crystal; space group; theory; result
Y2Au4Al3; Cmce; r²SCAN; atomic volume 19.2 Å^3/atom
BaNiScSe3; P-1; r2SCAN+rVV10; "energy above the convex hull 37 meV per atom; E_coh 4.92 eV atom⁻¹; mass per unit volume 5.39 g/cm3"